First-principles data

According to HSE06, H interstitial in a monoclinic HfO2(010) stack sandwiched between TiN(001) electrodes, with 3.7 more O atoms per nm² (in monoclinic HfO2, 5.6 Å from the outermost electrode plane at interface 1, 9.4×10¹³ cm⁻²) (remark: one site in one model) has a charge state at the electrode Fermi level of 1 e, a defect-to-electrode electron transfer (Bader charge analysis) of 0.60, a distance from the H atom to its nearest bonded neighbour, O of 1.020 Å and an atoms-in-molecules (AIM) net charge on the hydrogen atom of 0.63 e.